r2SCAN predicts that In2GaAlSb4 (Pmm2) (+3% uniaxial strain along [010]) has a longest distance from Al to its first shell of neighbours of 2.729 Å and a mean transverse strain of -0.776 %.